rev-vdW-DF2 gives the band of the O-H stretch of OH bonded to Si (2 modes per cell) at the reacting site after the step O-H* + O-MoOCl3* → (O)2MoOCl2* + HCl (earlier: MoOCl4 binds at O-H and loses Cl as HCl) on a-SiO2 with 4.1 surface OH sites per nm² (A_cell = 1.5 nm²) (remark: such values missed their lab check in r2SCAN+rVV10; one small patch, and a learned potential made the glass; the product may have lower forms) a harmonic freq. (intensity-weighted avg.) of 3715 1/cm.